First-principles data

| compound | symmetry | functional | volume [A^3/atom] |
|---|---|---|---|
| C14 YOs2 | P6_3/mmc | optB86b-vdW | 17.8 |